First-principles data

Within DFT (r2SCAN), an additional O atom in a-WN (in the deepest energy well of each simulation box, averaged over boxes) (remark: a most stable site has a host atom moved to another place, and a lower one may have been missed; a learned potential made the glass) is found to have a nearest-neighbour count of O of 3.3.